1. Th6Mn23-type Fe₂₃Zr₆ (space group Fm3̄m, #225): r²SCAN density 7.50 g/cm³, E_hull (compound itself excluded from the hull) 5 meV atom⁻¹, cohesion energy 5.01 eV per atom, D(EF) 0.58 per eV per atom
2. V12Al3C8 (space group P63/mcm): r²SCAN density 5.28 g/cm³, E_hull (compound itself excluded from the hull) -12 meV atom⁻¹, cohesion energy 6.19 eV per atom, D(EF) 0.45 per eV per atom
3. CoYC (space group P4₂/mmc, #131): r²SCAN density 5.79 g/cm³, E_hull (compound itself excluded from the hull) -43 meV atom⁻¹, cohesion energy 5.86 eV per atom, D(EF) 0.24 per eV per atom
4. Au₃PSe₄ (space group P3̄m1, #164): r²SCAN density 5.78 g/cm³, E_hull (compound itself excluded from the hull) 114 meV atom⁻¹, cohesion energy 2.98 eV per atom
5. ScO₂H (space group R3̄m, #166): r²SCAN density 3.24 g/cm³, cohesion energy 5.76 eV per atom [observed: ScO2H (orthorhombic, Cmcm): density 3020 kg/m³, or 3.02 g/cm³]
6. AlGaInSb₃ (space group Imm2, #44): r2SCAN+rVV10 density 5.21 g/cm³, E_hull (compound itself excluded from the hull) 13 meV atom⁻¹, cohesion energy 3.17 eV per atom
7. IrSbSe₄ (space group Pnma, #62): vdW-DF-cx density 7.68 g/cm³, E_hull (compound itself excluded from the hull) 90 meV atom⁻¹
8. AlTc₂Ti₃ (space group P4/mmm, #123): r²SCAN density 6.64 g/cm³, E_hull (compound itself excluded from the hull) -8 meV atom⁻¹, cohesion energy 5.61 eV per atom, D(EF) 0.61 per eV per atom
9. Al₂Cu₄Y (space group I4/mmm, #139): r²SCAN density 6.40 g/cm³, E_hull (compound itself excluded from the hull) 19 meV atom⁻¹, cohesion energy 4.21 eV per atom, D(EF) 0.37 per eV per atom
10. TaTiGaO₆ (space group P4₂nm, #102): r²SCAN density 6.80 g/cm³, E_hull (compound itself excluded from the hull) 23 meV atom⁻¹, cohesion energy 6.46 eV per atom
11. MgCa₂SrSi₂O₈ (space group P3̄, #147): r²SCAN density 3.73 g/cm³, E_hull (compound itself excluded from the hull) 4 meV atom⁻¹, cohesion energy 6.10 eV per atom
12. TaCaN₂ (space group R3̄m, #166): r²SCAN density 8.61 g/cm³, E_hull (compound itself excluded from the hull) 16 meV atom⁻¹, cohesion energy 6.34 eV per atom, D(EF) 0.31 per eV per atom
13. Pd₃Mn₂ (space group Cmmm, #65): r²SCAN density 9.63 g/cm³, E_hull (compound itself excluded from the hull) 13 meV atom⁻¹, cohesion energy 4.24 eV per atom, D(EF) 0.34 per eV per atom
14. In₃AuBa₂ (space group Cm, #8): r²SCAN density 7.26 g/cm³, E_hull (compound itself excluded from the hull) 40 meV atom⁻¹, cohesion energy 3.10 eV per atom, D(EF) 0.64 per eV per atom
15. Li2Cu5Si4O14 (space group P-1): r2SCAN+U density 4.11 g/cm³, E_hull (compound itself excluded from the hull) 22 meV atom⁻¹
16. Ag₂Ta (space group P6/mmm, #191): r²SCAN density 12.90 g/cm³, E_hull (compound itself excluded from the hull) 369 meV atom⁻¹, cohesion energy 4.18 eV per atom, D(EF) 0.23 per eV per atom
17. Fe₄HfAs₂ (space group P4₂/mnm, #136): r²SCAN density 9.42 g/cm³, E_hull (compound itself excluded from the hull) 91 meV atom⁻¹, cohesion energy 4.67 eV per atom, D(EF) 0.59 per eV per atom
18. Sc₄CS₃ (space group I4/mmm, #139): r²SCAN density 3.59 g/cm³, E_hull (compound itself excluded from the hull) 75 meV atom⁻¹, D(EF) 0.36 per eV per atom
19. NiMnSc2O6 (space group R3): r2SCAN+U density 4.72 g/cm³, E_hull (compound itself excluded from the hull) 75 meV atom⁻¹
20. CuPt-ordered AlGaAs₂ (space group R3m, #160): r²SCAN density 4.48 g/cm³, E_hull (compound itself excluded from the hull) 3 meV atom⁻¹, cohesion energy 3.58 eV per atom
21. Ga₂Co₄FeV (space group P4/mmm, #123): r²SCAN density 8.56 g/cm³, E_hull (compound itself excluded from the hull) 5 meV atom⁻¹, cohesion energy 4.52 eV per atom, D(EF) 0.38 per eV per atom
22. Ga₂Ti (space group I4₁/amd, #141): r²SCAN density 6.74 g/cm³, E_hull (compound itself excluded from the hull) -25 meV atom⁻¹, cohesion energy 3.94 eV per atom, D(EF) 0.31 per eV per atom
23. ZnC2O4 (space group P21/c): r2SCAN+rVV10 density 3.62 g/cm³, E_hull (compound itself excluded from the hull) 85 meV atom⁻¹, cohesion energy 5.44 eV per atom
24. Zn₃SeS₂ (space group Cc, #9): r²SCAN density 4.56 g/cm³, E_hull (compound itself excluded from the hull) 6 meV atom⁻¹, cohesion energy 3.07 eV per atom
25. Fe3Al3Si2 (space group P-1): r²SCAN density 5.07 g/cm³, E_hull (compound itself excluded from the hull) 95 meV atom⁻¹, cohesion energy 4.45 eV per atom, D(EF) 0.33 per eV per atom
26. ZrBaN₂ (space group P4/nmm, #129): r²SCAN density 5.83 g/cm³, E_hull (compound itself excluded from the hull) -136 meV atom⁻¹, cohesion energy 5.86 eV per atom
27. cubic Laves phase Mg₂Th: r²SCAN density 5.95 g/cm³, E_hull (compound itself excluded from the hull) 4 meV atom⁻¹, cohesion energy 3.12 eV per atom, D(EF) 0.84 per eV per atom
28. monoclinic TaLaO₄: r²SCAN density 7.78 g/cm³, E_hull (compound itself excluded from the hull) -54 meV atom⁻¹, cohesion energy 7.40 eV per atom
29. RhMg₂H₄ (space group Immm, #71): r²SCAN density 3.46 g/cm³, E_hull (compound itself excluded from the hull) 31 meV atom⁻¹, cohesion energy 2.96 eV per atom, D(EF) 0.07 per eV per atom
30. BeSnN2 (space group I-42d): r²SCAN density 5.87 g/cm³, E_hull (compound itself excluded from the hull) 85 meV atom⁻¹, cohesion energy 4.59 eV per atom
31. CoNb₄Si (space group P4/mcc, #124): r²SCAN density 7.97 g/cm³, E_hull (compound itself excluded from the hull) 25 meV atom⁻¹, cohesion energy 6.20 eV per atom, D(EF) 0.87 per eV per atom
32. RuNb₂B₂ (space group P4/mnc, #128): r²SCAN density 8.64 g/cm³, E_hull (compound itself excluded from the hull) 32 meV atom⁻¹, cohesion energy 6.98 eV per atom, D(EF) 0.54 per eV per atom